First-principles data

When Be8 Cs1 Hf8 Te8 [#10] is calculated with r2SCAN+rVV10, the formation energy is -0.67 eV/atom.

When Ga2 O7 Si2 [#2] is calculated with r2SCAN meta-GGA, the formation energy is -2.56 eV/atom.

We ran r2SCAN+D4 on LuTe3 [P21] and found that its formation energy is -0.87 eV/atom.

We ran DFT (PBEsol) on Al8 Ni6 Pt4 Ti1 Zn1 [#82] and found that its formation energy is -0.73 eV/atom.

We ran r2SCAN+rVV10 on Cs2Sc6Se6S3 [P-31m] and found that its formation energy is -1.99 eV/atom.

When Co2 N1 Os1 Ta3 [#227] is calculated with r2SCAN meta-GGA, the formation energy is -0.55 eV/atom.

When BiAsO3 [P21/c] is calculated with r2SCAN+D4, the formation energy is -1.29 eV/atom.

When Ga3AlO6 [Pna21] is calculated with r2SCAN+rVV10, the formation energy is -2.43 eV/atom.

When Cu4 Si1 [#198] is calculated with r2SCAN meta-GGA, the formation energy is -0.08 eV/atom.

When Be1 F5 K3 [#140] is calculated with DFT (PBEsol), the formation energy is -3.00 eV/atom.

We ran HSEsol on O5 Sn3 Ti1 [#26] and found that its formation energy is -1.90 eV/atom.

We ran HSEsol on ordered Ga0.5Al1.5O3 [#146] and found that its formation energy is -2.95 eV/atom.